First-principles data

Calculations on Y3FeSn in Pm-3m with MVS yield a near-Fermi-level density of states (DOS, window half-width ≈ 0.2 eV) of 0.718 states/eV per atom.
Calculations on Mo3Fe2 in P4/mmm with DFT-PBEsol yield a near-Fermi-level density of states (DOS, window half-width ≈ 0.2 eV) of 1.004 states/eV per atom, a spin polarization ratio near the Fermi energy of 32.48 % and a maximum local spin moment of 1.934 μ_B.
With DFT (LDA), we obtain for In2Ga2STe5 in Cm (+3% biaxial strain in the (100) plane) a near-Fermi-level density of states (DOS, window half-width ≈ 0.2 eV) of 0.108 states/eV per atom.
With DFT (r2SCAN), we obtain for CuInSTe in R3m a near-Fermi-level density of states (DOS, window half-width ≈ 0.2 eV) of 0.234 states/eV per atom, a shear modulus (VRH average) of 17.51 GPa, a Hill-averaged Young's modulus of 47.71 GPa, an elastic constant C11 of 83.84 GPa, an elastic constant C12 of 52.31 GPa and an elastic constant C13 of 37.50 GPa.
Calculations on Mg3LiAg2 in P4/mmm with OFR2 yield a near-Fermi-level density of states (DOS, window half-width ≈ 0.2 eV) of 0.315 states/eV per atom.
With DFT (r2SCAN), we obtain for Y6NiGe2 in P-62m (-2% biaxial strain in the (10-10) plane) a near-Fermi-level density of states (DOS, window half-width ≈ 0.2 eV) of 1.306 states/eV per atom, an E_strained − E_unstrained of 4.828 meV/atom and an avg. in-plane stress (+ = tension) of -1.573 GPa.
Calculations on TiAgGa in P63/mmc (+0.5% biaxial strain in the (0001) plane) with DFT (r2SCAN) yield a near-Fermi-level density of states (DOS, window half-width ≈ 0.2 eV) of 0.865 states/eV per atom and an avg. in-plane stress (+ = tension) of 1.349 GPa.
Calculations on CrRh in Pmma (+5.4% shear strain between [010] and [001]) with DFT (r2SCAN) yield a near-Fermi-level density of states (DOS, window half-width ≈ 0.2 eV) of 1.033 states/eV per atom, a Fermi-surface average of vF of 3.435 10⁵ m/s, an E_strained − E_unstrained of 12.28 meV/atom and a tangential stress of 5.675 GPa.
Calculations on Bi3AlO in Pm-3m with HSE03 yield a near-Fermi-level density of states (DOS, window half-width ≈ 0.2 eV) of 0.601 states/eV per atom.
Calculations on V4CrRu3 in P4/mmm (on the lattice of V4CrFe3) with DFT (r2SCAN) yield a near-Fermi-level density of states (DOS, window half-width ≈ 0.2 eV) of 0.851 states/eV per atom.
With hybrid DFT (HSE06), we obtain for LiYbCd in P-6m2 a near-Fermi-level density of states (DOS, window half-width ≈ 0.2 eV) of 0.525 states/eV per atom.
Calculations on CuAlOSe in P4/nmm with r2SCAN+rVV10 yield a near-Fermi-level density of states (DOS, window half-width ≈ 0.2 eV) of 0.201 states/eV per atom.
Calculations on AlNb2Mo in Fm-3m with rMS-RPBEl yield a near-Fermi-level density of states (DOS, window half-width ≈ 0.2 eV) of 1.064 states/eV per atom, a Fermi-surface average of vF of 3.013 10⁵ m/s and an energy per atom referenced to the Immm structure of 50.12 meV/atom.
Calculations on Co3Ga in Pm-3m (-1% biaxial strain in the (001) plane) with PBEsol+SOC yield a near-Fermi-level density of states (DOS, window half-width ≈ 0.2 eV) of 1.595 states/eV per atom, a maximum local spin moment of 1.361 μ_B and a maximum magnitude of the site-projected orbital moment of 0.088 μ_B.
With DFT-PBEsol, we obtain for Gd2CuO4 (gadolinium copper oxide) in I4/mmm (-2.4% uniaxial strain along [100], other dimensions held) a near-Fermi-level density of states (DOS, window half-width ≈ 0.2 eV) of 0.108 states/eV per atom, a spin polarization ratio near the Fermi energy of 11.61 %, a maximum local spin moment of 6.770 μ_B, an E_strained − E_unstrained of 7.447 meV/atom and a uniaxial tensile stress (negative in compression) of -7.660 GPa.
Calculations on PdAlSn in R3m with MS-PBEl yield a near-Fermi-level density of states (DOS, window half-width ≈ 0.2 eV) of 0.393 states/eV per atom and a Fermi-surface average of vF of 7.213 10⁵ m/s.